Calculated properties

Q: What does r2SCAN give for an O atom (bonded to 1 In, 1 Ga and 1 Zn; 2.37 Å from the defect) at interstitial H (charge +1; as a hydroxyl; nearest metals Zn at 2.5 Å, Zn at 2.6 Å, In at 2.7 Å, Zn at 2.9 Å and Zn at 3.0 Å) in melt-quenched amorphous InGaZnO4 (quench rate 3 K/ps) (remark: not checked against measurements; a learned potential made the glass; without the cell's charged background, about 0.2 eV higher per unit of positive charge; with the core hole its sign may differ)?
A: The initial-state chemical shift of the O 1s binding energy from its mean in the defect-free film is 0.07 eV and the ΔEB(O 1s, initial state) with respect to the same site in the defect-free cell is 0.11 eV.

Q: What does r2SCAN give for an O atom (bonded to 1 In, 1 Ga and 1 Zn; 3.24 Å from the defect) at an O vacancy holding one H (charge +1; as H on metal; the missing O was bonded to 2 In, 1 Ga and 1 Zn; nearest metals In at 2.1 Å, In at 2.3 Å, Ga at 2.3 Å, Zn at 3.0 Å and Zn at 3.4 Å) in non-crystalline In–Ga–Zn oxide with [In]:[Ga]:[Zn] = 2:1:3 (remark: not checked against measurements; a learned potential made the glass; without the cell's charged background, about 0.2 eV higher per unit of positive charge; with the core hole its sign may differ)?
A: The initial-state chemical shift of the O 1s binding energy from its mean in the defect-free film is -0.15 eV and the ΔEB(O 1s, initial state) with respect to the same site in the defect-free cell is 0.08 eV.

Task: estimate the r2SCAN result for an O atom (neighbours Ga at 1.84 Å (which has 5 O), Ga at 1.89 Å (5 O), In at 2.13 Å (6 O); 2.68 Å from the defect) at an O vacancy holding two H (charge 0; as two H on metals; the missing O was bonded to 1 Ga and 3 Zn; nearest metals Zn at 1.7 Å, Zn at 1.9 Å, Zn at 1.9 Å, Ga at 2.4 Å and In at 3.5 Å) in non-crystalline In–Ga–Zn oxide with [In]:[Ga]:[Zn] = 1:2:1 (remark: not checked against measurements; a learned potential made the glass; includes a lasting rearrangement of the glass; with the core hole its sign may differ).
Answer: initial-state chemical shift of the O 1s binding energy from its mean in the defect-free film -0.87 eV and ΔEB(O 1s, initial state) with respect to the same site in the defect-free cell -0.98 eV

Task: estimate the r2SCAN result for an O atom (bonded to 2 In, 1 Ga and 1 Zn; 3.81 Å from the defect) at an O vacancy (charge 0; the missing O was bonded to 3 In and 1 Zn; nearest metals Zn at 1.8 Å, In at 2.1 Å, In at 2.6 Å, In at 2.7 Å and Ga at 3.1 Å) in non-crystalline In–Ga–Zn oxide with [In]:[Ga]:[Zn] = 4:2:3 (remark: not checked against measurements; a learned potential made the glass; with the core hole its sign may differ).
Answer: initial-state chemical shift of the O 1s binding energy from its mean in the defect-free film 0.59 eV and ΔEB(O 1s, initial state) with respect to the same site in the defect-free cell -0.09 eV

Task: estimate the r2SCAN result for an O atom (bonded to 2 In and 2 Zn; 2.48 Å from the defect) at interstitial H (charge -1; as H on metal; nearest metals Zn at 1.7 Å, In at 1.9 Å, In at 2.6 Å, Zn at 2.7 Å and In at 3.0 Å) in non-crystalline In–Ga–Zn oxide with [In]:[Ga]:[Zn] = 2:1:1 (remark: not checked against measurements; a learned potential made the glass; usually not the lowest form at this charge; without the cell's charged background, about 0.2 eV higher per unit of positive charge; with the core hole its sign may differ).
Answer: initial-state chemical shift of the O 1s binding energy from its mean in the defect-free film 0.04 eV and ΔEB(O 1s, initial state) with respect to the same site in the defect-free cell -0.25 eV

Task: estimate the r2SCAN result for an O atom (bonded to 2 In and 1 Ga; to 3 In and 1 Ga without the defect; 2.30 Å from the defect) at interstitial H (charge -1; as H on metal; nearest metals In at 1.8 Å, In at 2.0 Å, In at 2.9 Å, In at 3.0 Å and Ga at 3.0 Å) in non-crystalline In–Ga–Zn oxide with [In]:[Ga]:[Zn] = 4:1:1 (remark: not checked against measurements; a learned potential made the glass; usually not the lowest form at this charge; without the cell's charged background, about 0.2 eV higher per unit of positive charge; with the core hole its sign may differ).
Answer: initial-state chemical shift of the O 1s binding energy from its mean in the defect-free film -0.15 eV and ΔEB(O 1s, initial state) with respect to the same site in the defect-free cell -0.45 eV

Task: estimate the r2SCAN result for an O atom (of a hydroxyl; neighbours Ga at 1.95 Å (which has 5 O), In at 2.37 Å (4 O), In at 2.39 Å (6 O); H at 0.983 Å; 0.98 Å from the defect) at interstitial H (charge -1; as a hydroxyl; nearest metals Ga at 2.5 Å, In at 2.7 Å, Ga at 2.8 Å, In at 3.1 Å and Ga at 3.3 Å) in amorphous In-Ga mixed oxide with a molar In-to-Ga ratio of 1:1 (remark: not checked against measurements; a learned potential made the glass; it may ionize in a larger cell; metals trap two of the electrons, and in HSE06 such forms are almost never as stable as charge +1; includes a lasting rearrangement of the glass; without the cell's charged background, about 0.2 eV higher per unit of positive charge; with the core hole its sign may differ).
Answer: initial-state chemical shift of the O 1s binding energy from its mean in the defect-free film 0.10 eV and ΔEB(O 1s, initial state) with respect to the same site in the defect-free cell 0.57 eV

Q: What does r2SCAN give for an O atom (bonded to 3 In and 1 Zn; 3.98 Å from the defect) at an O vacancy holding two H (charge 0; as two H on metals; the missing O was bonded to 1 In, 1 Ga and 2 Zn; nearest metals Zn at 1.7 Å, Ga at 1.9 Å, Zn at 2.3 Å, In at 2.4 Å and Zn at 3.5 Å) in non-crystalline In–Ga–Zn oxide with [In]:[Ga]:[Zn] = 1:3:2 (remark: not checked against measurements; a learned potential made the glass; with the core hole its sign may differ)?
A: The initial-state chemical shift of the O 1s binding energy from its mean in the defect-free film is 0.14 eV and the ΔEB(O 1s, initial state) with respect to the same site in the defect-free cell is 0.04 eV.

Task: estimate the r2SCAN result for an O atom (neighbours Ga at 1.90 Å (which has 3 O), Ga at 1.90 Å (4 O), Zn at 2.01 Å (4 O); 2.37 Å from the defect) at an O vacancy (charge 0; the missing O was bonded to 1 Ga and 3 Zn; nearest metals Zn at 2.1 Å, Zn at 2.1 Å, Zn at 2.5 Å, Ga at 2.6 Å and Ga at 3.1 Å) in non-crystalline In–Ga–Zn oxide with [In]:[Ga]:[Zn] = 1:3:6 (remark: not checked against measurements; a learned potential made the glass; with the core hole its sign may differ).
Answer: initial-state chemical shift of the O 1s binding energy from its mean in the defect-free film 0.56 eV and ΔEB(O 1s, initial state) with respect to the same site in the defect-free cell 0.59 eV